Simulation summary

Calculations on the Σ61 (650)[001] symmetric tilt grain boundary in fcc Rh with r2SCAN (remark: a lower structure may exist; may depend on the cell's size) yield a shortest Rh-Rh distance of 2.48 Å.